Simulation summary

## Cu [Fm-3m, #225], Co_Cu + C_i defect complex, 108-site supercell, 4.03 Å apart, sharing 1 host neighbour, C beside 6 Cu
DFT (r2SCAN) results
relaxation volume difference ΔΩ$_{rel}$ (pair minus sum of isolated defects): -0.1 Å^3
greatest distance moved by a host atom: 0.12 Å
net Bader charge of cobalt: 0.19 e
nearest Co–Cu separation: 2.48 Å
offset Δr(Co) from the lattice site: 0.03 Å
net Bader charge of carbon: -0.93 e

## amorphous ternary oxide containing indium and zinc in a mole ratio of 2 to 1, In atom (bonded to 4 O and 1 H; to 5 O without the defect; 1.85 Å from the defect) at interstitial H (charge -1; as H on metal; nearest metals Zn at 1.8 Å, In at 1.9 Å, Zn at 2.3 Å, Zn at 2.9 Å and In at 3.5 Å)
LAK on r2SCAN geometries results
remark: such values missed their lab check, which had only other elements; a learned potential made the glass; usually not the lowest form at this charge
C_Q (e²qQ/h) of ¹¹⁵In: 263 MHz

## hydroxylated m-HfO$_2$(001) with 7.6 bridging OH per nm², reaction O-AlMe2* + H2O → O-AlMe(OH)* + CH4 (co-reactant's ligand exchange; following O-H* + AlMe3 → O-AlMe2* + CH4; the grafted Al is bonded to two O and one OH of the surface), 1.06 nm² cell
r2SCAN+rVV10 results
remark: not checked against measurements
adsorption energy prior to reaction (negative values indicate binding): -1.14 eV
reaction energy from separated reactants to separated products: -1.61 eV
net energy change from isolated reactants to isolated products at the most favorable site examined: -2.58 eV
ΔE$_{rxn}$ from separated reactants to products still adsorbed on the surface: -1.87 eV
ΔE for desorption of the volatile product: 0.27 eV

## Ge [Fd-3m, #227], substitutional Cr on the Ge site at the Lomer dislocation core, Burgers vector 1/2⟨110⟩, line along ⟨110⟩, glide plane (001), core structure: 5/7 ring, one defect per 16.1 Å of line
HSE06 on r2SCAN geometries results
remark: the same calculation in r2SCAN missed its lab check in Si; an electronic state is unsure; the crystal between the cell's cores is strongly sheared
binding energy to the dislocation (positive = attractive) at a Fermi level 0.05 eV above the VBM: 0.77 eV
binding energy to the dislocation (positive = attractive) at a Fermi level 0.14 eV above the VBM: 0.95 eV

## short-circuited Rh/o-Hf$_{0.5}$Zr$_{0.5}$O$_2$/Rh heterostructure (polar Pca2_1 phase, all layers (111)-oriented), 6 cation planes thick, ordered alloy, fcc Rh strained to fit the film, abrupt single-domain model, polarization counted from cubic fluorite, with 1/2 O removed and 1/2 F added for each outermost cation at its top interface, polarized away from the top interface, at the interface that the polarization points away from
r2SCAN+rVV10 results
remark: not checked against measurements
area-normalised count of contacts from film oxygen to electrode rhodium: 4.4 per nm²
d$_{min}$(O_film–Rh_electrode): 2.09 Å
average O(film)–Rh(electrode) contact distance: 2.15 Å
area-normalised count of contacts from film fluorine to electrode rhodium: 2.2 per nm²
d$_{min}$(F_film–Rh_electrode): 2.11 Å
average F(film)–Rh(electrode) contact distance: 2.11 Å

## silver at the coincidence-lattice interface between Ru(0001) and the Ta-terminated (0001) face of WC-type TaN, one solute atom per 1.01 nm², matched at 16:13 surface cells, rotated by 13.9°, TaN strained by 2.2% and 2.2%
DFT (r2SCAN) results
remark: this method missed its lab check; an idealized interface, with no sites tried inside the TaN; the host has moments that may be an artifact; the conductor would break within itself first
Rice-Wang change in work of separation per solute atom, solute on the Ru fracture surface (negative if embrittling): -1.08 eV
segregation-induced change in ideal work of fracture per unit area, solute ending up on the Ru fracture surface: -0.17 J m⁻²

## wurtzite AlN, Ca$_\text{Al}$–V$_\text{N}$ center, charge -1, spin 1/2, about C1 symmetry, nucleus: Al with 3 N at 1.88 to 1.92 Å, with the most spin
PBEsol on HSE06 geometries results
remark: the isotropic part lacks core polarization
isotropic ²⁷Al HFCC: 331 MHz
²⁷Al anisotropic hyperfine constant b (A∥ = a + 2b): 23.3 MHz

## amorphous Ga$_2$O$_3$ (a-Ga$_2$O$_3$), interstitial H (charge -1; with two electrons trapped on metals)
DFT (r2SCAN) results
remark: not checked against measurements; a learned potential made the glass; with the core hole its sign may differ; some sites may ionize in a larger cell; most sites include a lasting rearrangement of the glass
scatter (1σ) of the initial-state O 1s binding-energy shift among 34 sites, each averaged over the non-hydroxyl O within 4 Å of the defect, relative to the same atoms without it: 0.10 eV

## MgO [Fm-3m, #225], Bi$_\text{Mg}$ defect, charge +3, no free-carrier scattering, 1e20 defects/cm³
r2SCAN + T-matrix and Boltzmann transport results
remark: this method missed its lab check on dopants that give free carriers
phonon thermal conductivity at 300 K with the defect's mass mismatch but unchanged force constants: 41.3 W m-1 K-1

## Zn$_4$SeS$_3$ [P-43m, #215], Ge$_\text{Zn}$ defect, an ordered alloy
r2SCAN with HSE06 band edges results
most positive stable charge state: 2 e
lowest thermodynamically stable charge state: 0.00 e

## SiO$_2$ on the {0001} faces of 4H-SiC, Si atom (bonded to 3 C at 1.84 to 1.85 Å and 1 F at 1.84 Å; bonded to the added F; 0.9 Å into the 4H-SiC from the interface at the Si face (0001) of 4H-SiC) at an O vacancy with added F (charge +1; 0.9 Å into the amorphous SiO2 from the interface at the Si face (0001) of 4H-SiC) in a stack
PBEsol ΔSCF on HSE06 geometries results
remark: atoms' shifts narrowly missed their lab check; one small model of the interface; the frozen core made Si's shifts 12% too large in test molecules
Si 2p chemical shift relative to the same atom in the absence of the defect: 1.17 eV
initial-state Si 2p binding energy shift relative to the same atom in the defect-free structure: 1.35 eV
ΔE$_B$^final(Si 2p), screening term only, vs. the same atom without the defect: -0.18 eV

## clean iridium (111) surface, ordered monolayer of the thiol C6H5F9S (R-SH → RS* + ½ H2, R = 1H,1H,2H,2H-perfluorohexyl)
r2SCAN+rVV10 on rev-vdW-DF2 geometries results
remark: this kind of calculation missed its lab check
most favourable monolayer density in terms of energy per molecule (of 2.24, 2.62 and 3.14): 2.62 molecules/nm²

## Ga_Si near the interface of the Si$_3$N$_4$-capped polar faces of Al$_{0.25}$Ga$_{0.75}$N, 1.9 Å into the amorphous Si3N4 from interface 1, the metal face, (0001), of Al0.25Ga0.75N against Si3N4, at a site bonded to 4 N
HISS results
remark: one site in one model; includes a wider rearrangement of the stack; involves a charge at which the stack's own anions bond to each other; the defect moves or rebonds away from this site; the same calculation in HSE06 missed its lab check
thermodynamic charge-state transition energy (+1/-1) from the valence band top of Al$_{0.25}$Ga$_{0.75}$N: 1.97 eV

## gaseous GeCl3(NHMe), name: trichloro(methylamino)germane
binary-encounter-Bethe (BEB) theory on G0W0 levels//ωB97X-D3(BJ) results
remark: not checked against measurements
total ionization cross section at an incident electron energy of 12 eV: 0.216 Å²
total ionization cross section at an incident electron energy of 15 eV: 2.25 Å²
total ionization cross section at an incident electron energy of 20 eV: 6.63 Å²
total ionization cross section at an incident electron energy of 30 eV: 12.7 Å²
total ionization cross section at an incident electron energy of 50 eV: 17.5 Å²
total ionization cross section at an incident electron energy of 70 eV: 18.4 Å²

## antipolar orthorhombic ZrO$_2$ (Pbca) with 3.12% N substitution on the anion sublattice and 1.56% compensating vacancies on the O sublattice, clamped to the polar phase's (001) plane at 0% biaxial strain, in its own lowest orientation, Zr32O61N2 cell
r2SCAN+rVV10 results
remark: not checked against measurements
total energy relative to the ferroelectric orthorhombic (Pca2_1) film: -9.3 meV per formula unit

## zinc-blende SiGe, Hg$_\text{Si}$ defect, an ordered alloy, charge +1, spin 3/2, about Td symmetry, nucleus: Hg with 4 Ge at 2.59 to 2.60 Å, part of the defect and with the most spin
r2SCAN on HSE06 geometries results
remark: the ground state is unsure; probably depends on the cell's size; sensitive to the k-mesh; the isotropic part lacks core polarization
¹⁹⁹Hg isotropic hyperfine parameter a: -456 MHz
anisotropic ¹⁹⁹Hg hyperfine constant b (A∥ = a + 2b): 0.00 MHz

## polar o-phase (Pca21) ZrO$_2$ (001) film with 6 layers of metal ions and vacuum on both sides, polar axis c, 1×2 cell, with 2 × (OH⁻ added on the positive face and H⁺ added on the negative face), doped with 1 Mg for Zr and 1 O vacancy per 53 Å² cell, dopants in the outermost cation layer at the polarization's negative face
r2SCAN+rVV10 results
remark: not checked against measurements
average change in bond vectors upon doping, cation layer 1 counted from the polarization-positive face: 0.01 Å
average change in bond vectors upon doping, cation layer 2 counted from the polarization-positive face: 0.01 Å
average change in bond vectors upon doping, cation layer 3 counted from the polarization-positive face: 0.02 Å
average change in bond vectors upon doping, cation layer 4 counted from the polarization-positive face: 0.07 Å
average change in bond vectors upon doping, cation layer 5 counted from the polarization-positive face: 0.28 Å
average change in bond vectors upon doping, cation layer 6 counted from the polarization-positive face: 0.41 Å

## Si$_3$H$_8$* → SiH$_3$SiHSiH$_3$* + H* on Cl-precovered, Si-terminated tetragonal MoSi$_2$(112) (8.1 Cl/nm²), 1.24 nm² cell
harmonic transition-state theory on r2SCAN+rVV10//rev-vdW-DF2 results
remark: the same calculation in rev-vdW-DF2 missed its lab check on clean surfaces' barriers; the layer has a lower arrangement that the search missed; the surface itself rearranges; the layer rearranges into a higher form than its reference, and a lower one may exist; may include a further rebuilding of the surface
log10 of the reactive sticking probability at 300 °C, assuming no blocking by the layer: -18.6

## AlH3(N(CH3)3) adsorbed on Al-terminated γ-TiAl(110) precovered with 3.7 CH3CH(CH3)O per nm², 1.37 nm² cell
optB88-vdW//rev-vdW-DF2 results
remark: the same calculation in rev-vdW-DF2 missed its lab check on clean surfaces; the layer rearranges into a higher form than its reference, and a lower one may exist; it may split as it lands; the search may have missed a lower arrangement of the layer
E$_{ads}$ (negative if bound): -0.71 eV
coverage-induced change in adsorption energy from the clean surface (positive if weaker): 1.11 eV

## α-In$_2$Se$_3$-type monolayer In$_2$S$_2$Se (S-In-S-In-Se, bottom to top), the polar form is the one with its fourfold metal below, in a form with sixfold metals and the middle anion off-centre, on the polar form's lattice
DFT-LDA results
remark: not checked against measurements
relative energy with respect to the polar structure: -8.84 meV per 5-atom cell

## otherwise H-saturated Si(110) surface, band of the Si-H stretch of SiH bonded to Ge and two Si (one mode per cell) beside the reacting site before the step PH3(g) → PH2* + H* (at two bonded surface atoms (bare Ge and bare Ge)), 1.3 nm² cell
DFT (PBEsol) results
remark: not checked against measurements; rough, from few k-points
IR intensity per cell summed over both in-plane directions: 77 km/mol

## a-InGaZnO (In:Ga:Zn = 1:3:6), metal with a share of the trapped electrons at an O vacancy (charge 0)
HSE06 ΔSCF on r2SCAN geometries results
remark: not checked against measurements; a learned potential made the glass; some sites may ionize in a larger cell; some sites include a lasting rearrangement of the glass
Zn 2p chemical shift with respect to the average Zn 2p binding energy in the defect-free film, highest of 24 sites where that atom is zinc: 0.41 eV
Zn 2p XPS BE shift variability between sites where the probed atom is Zn (1 SD, n = 24): 0.28 eV

## subsurface interstitial F under the Si/Ti-terminated C54-TiSi2(131) surface, axes a < b < c, 1.4 F atoms/nm², most stable site 2.15 to 4.3 Å deep
RPBE on rescaled rev-vdW-DF2 geometries results
remark: the same calculation in rev-vdW-DF2 missed its lab check on pure metals; metastable, as a structure with a displaced host atom lies lower
solution energy E$_{sol}$ of F relative to HF(g) − ½ H$_2$(g) (E$_{sol}$ < 0 exothermic): 2.32 eV
E$_{rel}$ with respect to F_ads: 4.15 eV

## HCHO adsorbed on Al/Ru-terminated RuAl(110)
optB88-vdW//rev-vdW-DF2 results
remark: the same calculation in rev-vdW-DF2 missed its lab check
E$_{ads}$ (negative if bound): -1.63 eV
energy of formation from CH$_4$(g), H$_2$O(g) and H$_2$(g): 0.63 eV

## TaB2 [P6/mmm], Rh on Ta's site
PBEsol on r2SCAN geometries results
remark: not checked against measurements
heat of solution of rhodium (references: bulk Rh and bulk Ta): 1.97 eV

## amorphous In-Ga-Zn oxide (In:Ga:Zn = 2:1:3), In atom (bonded to 4 O; to 5 O without the defect; 2.16 Å from the defect) at an O vacancy (charge 0; the missing O was bonded to 2 In and 1 Zn; nearest metals In at 1.7 Å, In at 2.2 Å, Zn at 2.4 Å, In at 3.0 Å and In at 3.1 Å)
DFT (r2SCAN) results
remark: not checked against measurements; a learned potential made the glass; with the core hole its sign may differ
In 1s BE shift (initial state only) vs. mean In BE of the defect-free film: 0.34 eV
initial-state indium 1s core-electron binding energy minus that of the same atom without the defect: 0.47 eV

## elementary step Al(N(CH$_3$)$_2$)3F(ads) → Al(N(CH$_3$)$_2$)3(ads) + F(ads) on ZrAl$_3$(110) (D0₂₃ structure, Al termination)
harmonic transition-state theory on RPBE//rev-vdW-DF2 results
log10 of the rate constant of the forward reaction in s⁻¹ at 200 °C: 10.4
log10 of the rate constant of the forward reaction in s⁻¹ at 300 °C: 11.0
log10 of the rate constant of the forward reaction in s⁻¹ at 400 °C: 11.5
base-10 logarithm of the per-site reverse rate constant in s⁻¹ at 300 °C and unit coverages: 6.4

## m-ZrO$_2$(010) with TiN(001) top and bottom electrodes and 5.5 additional O atoms per nm², Zr atom (bonded to 6 O at 2.04 to 2.26 Å and 1 F at 2.21 Å; bonded to the added F; 3.4 Å into the monoclinic ZrO2(010) from the electrode's outer plane) at interstitial F (2.1 Å into the monoclinic ZrO2(010) from the electrode's outer plane) in a stack
LAK ΔSCF on r2SCAN geometries results
remark: atoms' shifts narrowly missed their lab check; one small model of the interface; includes a wider rearrangement of the stack; a final state screened by an electron from the metal, up to 1 eV under the poorly screened one; the oxide's binding energies are probably too high
Zr 3d binding energy relative to gas-phase ZrF$_4$ (solid referenced to the Fermi level, gas to the vacuum level): -9.08 eV

## single manganese adatom on rhodium (111) subjected to 3% in-plane biaxial compression
transition-state theory on RPBE with PBEsol's prefactor results
remark: not checked against measurements; only a scale, as the barrier is under 3 kT
adatom hop rate per path along the easy diffusion direction at 100 °C: 1.1e+11 s⁻¹
adatom hop rate per path along the easy diffusion direction at 250 °C: 2.6e+11 s⁻¹
adatom hop rate per path along the easy diffusion direction at 400 °C: 4.1e+11 s⁻¹

## cubic GaAs, Ga$_\text{As}$–V$_\text{As}$ center, charge +2, spin 1/2, about Cs symmetry, nucleus: Ga with 4 Ga at 2.35 to 2.46 Å, part of the defect and with the most spin
hybrid DFT (HSE06) results
remark: probably depends on the cell's size; the isotropic part lacks core polarization
gallium-69 hyperfine parameter along the principal axis of weakest coupling: 56.2 MHz
middle principal value of A(⁶⁹Ga) by magnitude: -178 MHz
⁶⁹Ga A-tensor eigenvalue of largest magnitude: -183 MHz

## protolysis MoO2F2 + (CH3)2NNH2 → MoO2(CH3N(CH3)NH)F + HF (gas phase)
PW6B95-D3(BJ)//ωB97X-D3(BJ) results
remark: the same calculation in ωB97M-V missed its lab check on activation energies; the saddle lies below the separated products
H(TS) − H(separated reactants) at 298 K on the singlet (S = 0) surface: -1.6 kJ mol⁻¹

## Y–O bond cleavage in YCl$_2$(H$_2$O)-OY(OH)$_2$(H$_2$O) (a cluster model of Y$_2$O$_3$) by H$_2$O$_2$ in aqueous solution with the reagent's O–O bond left intact, 3 further explicit waters, etchant at 1 mol/L, a path on which the metal first binds the new group
r2SCAN-D4/SMD//B3LYP-D4 results
remark: this method missed its lab check; includes the metal's uptake of water; the metal may hold too few waters; forms with a further bridge, which can be much lower, were left out
first transition-state free energy referenced to the reactants at infinite separation (yttrium–oxygen bond formation, 25 °C): -85.6 kJ mol⁻¹
relative free energy of the bond-intact second intermediate bearing a new non-aqua ligand on the metal (25 °C, sum of isolated reactants set to zero): -123.6 kJ mol⁻¹
Gibbs energy of the third activated complex (breaking of the Y-O bond and transfer of H) minus that of the separated reactants at 25 °C: -89.7 kJ mol⁻¹
Gibbs energy ΔG of the post-reactive complex relative to the reactants at infinite separation (25 °C): -94.7 kJ mol⁻¹